Si₀.₅Ge₀.₅(100)-(2×1) with one H on each dimer atom, after exchanging 6.5 H per nm² for I, 1.23 nm² slab cell / r2SCAN+rVV10 (remark: from a provisional projection; one random arrangement of the alloy) / average ICOHP of intact back bonds to Ge and Si before modification, for surface Si that bonds to 1 added I -5.32 eV / post-modification mean ICOHP of intact back-bonds to Ge and Si at surface Si sites with 1 added I -5.30 eV